First-principles data

B3LYP-D4/C-PCM with no outer waters run on aqueous [Bi(OH)2(H2O)4]⁺ ion, roughly octahedral, singlet finished: smallest Bi–O bond length to a hydroxido ligand = 2.136 Å, largest Bi–O(hydroxido) bond distance = 2.148 Å, shortest bond distance between bismuth and an aqua ligand = 2.483 Å, Bi–H2O bond length (max) = 2.966 Å
r²SCAN run on amorphous In-Ga-Zn oxide (In:Ga:Zn = 2:1:1), O atom (bonded to 1 In, 1 Ga and 1 Zn; to 2 In, 1 Ga and 1 Zn without the defect; 3.18 Å from the defect) at an O vacancy holding one H (charge +1; as H on metal; the missing O was bonded to 3 In and 1 Zn; nearest metals Zn at 1.9 Å, In at 2.2 Å, In at 2.4 Å, In at 2.6 Å and In at 3.5 Å) (remark: such values missed their lab check; a learned potential made the glass) finished: oxygen-17 quadrupolar coupling C_Q = 4.16 MHz, ηQ = 0.56
ωB97M-V//r2SCAN+rVV10 run on bare monoclinic HfO2(-111), reaction Hf(NMe2)4 → Hf(NMe2)3* + NMe2* (dissociative adsorption), cell cross-section 1.31 nm² parallel to the surface (remark: r2SCAN+rVV10 missed its lab check on barriers; a higher saddle may lie on the way; other bonds change too; the saddle covers only a later part of the step) finished: activation barrier relative to the adsorbed state = 1.15 eV, energy of the transition state above the separated reactants = -3.10 eV, reverse activation barrier Ea(rev) = 0.27 eV
B3LYP-D4/C-PCM run on intermediate in the aqueous cleavage of the Si-O bond of Si(OSiH3)2(CH3)-OSiH3 (a cluster model of a low-k organosilicate) by F⁻, 3 further explicit waters, etchant at 1 mol/L, associative path; at this point: adduct finished: Si–O(leaving group) distance = 1.815 Å, new Si–F bond length = 1.760 Å, angle subtended at the central atom by the added group and the leaving group = 175 degrees
RPBE//rev-vdW-DF2 run on RuCp2 adsorbed on Al-terminated RuAl(100) precovered with 22.3 Ru per nm², 1.61 nm² of surface per periodic cell (remark: the same calculation in rev-vdW-DF2 missed its lab check on clean surfaces; it may split as it lands; the search may have missed a lower arrangement of the layer) finished: adsorption energy E_ads (negative = bound) = -3.14 eV
rev-vdW-DF2//r2SCAN+rVV10 run on bare Ru(0001) surface, reaction SiH3* → SiH2* + H* (further dissociation; following SiH4 → SiH3* + H*; the grafted Si is bonded to three Ru of the surface), cell cross-section 1.01 nm² parallel to the surface (remark: not checked against measurements; other bonds change too; the initial surface has a lower form) finished: reaction energy = -0.29 eV
HSE06 ΔSCF on r2SCAN+rVV10 geometries run on amorphous SiO2 surface with OH at an areal density of 4.1 nm⁻², C atom (in a molecule with no bond to the surface; bonded to 3 H and C; one of 2 alike) of intact adsorbed iPrOH, coverage = 0.69/nm2 (remark: not checked against measurements; one small patch, and a learned potential made the glass; the surface is metastable, as it has a lower form) finished: core-level C 1s binding-energy shift (relative to C bonded to 3 H and C in gaseous iPrOH) = -0.61 eV
harmonic transition-state theory on RPBE//rev-vdW-DF2 run on reaction Ta(CH3)3Cl2* + Al(CH3)2* → Ta(CH3)3Cl* + Al(CH3)2Cl* on the Al-terminated Al3Ta(110) surface (remark: only an estimate, as no saddle converged) finished: log₁₀(k_−1/s⁻¹), reverse step, per site with θ = 1 for each reacting adsorbate, T = 300 °C = -0.5
PBEsol run on Ta (space group Im-3m), randomly placed interstitial N atoms, 6.0 per 100 lattice sites finished: theoretical density = 16.8 g/cm^3, relative volume difference from the pristine crystal with the same number of sites (uncertain by 0.5 percentage points or more) = 2.3 %
rev-vdW-DF2//r2SCAN+rVV10 run on Si(111) with a full layer of H, one on each top Si atom, etch step (*Si)3SiH + Br2(g) → (*Si)2SiHBr + *SiBr (Br2 breaking the Si-Si back bond), simulation cell with a 1.15 nm² cross-section parallel to the surface (remark: r2SCAN+rVV10 missed its lab check on barriers; a ligand bridges two atoms, which the equation doesn't show; a lower path may exist; other bonds change too) finished: barrier height for the reverse reaction = 0.32 eV
PBEsol on r2SCAN geometries run on Ti2AlC (space group P63/mmc), Si migration by the vacancy mechanism, on Al's site, paired with a vacancy of Al (remark: not checked against measurements; activation energies built on it missed their lab check) finished: activation energy for migration within the (001) plane = 0.90 eV, highest saddle-point energy for solute jumps, relative to the most stable solute–vacancy pair = 0.77 eV
r2SCAN ΔSCF run on wurtzite ZnO (space group P63mc), Sn on Zn's site next to interstitial H, charge +1, atom: Sn with 3 O at 2.09 to 2.10 Å, part of the defect (remark: such values missed their lab check, which had only other elements) finished: ΔEB(Sn 3d) relative to Sn_Zn (q = +2) = -1.73 eV, initial-state contribution to the Sn 3d core-level shift relative to substitutional Sn on the Zn site in charge state +2 = -1.55 eV, final-state contribution to the Sn 3d core-level shift relative to Sn on the Zn site in charge state +2 = -0.18 eV